Compound; Case; Functional; Remark; Surface energy σ (mean of both faces, relative to the crystal and free O2 at 0 K) [J m-2]; Energy with respect to the bulk monoclinic (P21/c) phase and isolated O₂ at 0 K [meV per cation]; E_rel of the parent crystal (reference: bulk monoclinic P21/c) [meV per cation]; Surface peroxide formation energy E_f per extra O atom (bare slab reference, O₂ reservoir, negative if favorable) [eV]; Magnitude of the vacuum-level step across the film [eV]; Change in ionization potential relative to the bare film (from the bulk VBM, averaged over both surfaces) [eV]
freestanding HfO₂ membrane with (100) faces and 6 cation layers, derived from the polar oIII polymorph (Pca2_1); polar axis along c, each face with 2 extra O in peroxide form per 25 Å² surface cell; HSE06 on r2SCAN+rVV10 geometries; not checked against measurements; 2.2; 657.8; 72.4; 0.554; 0.00; 1.21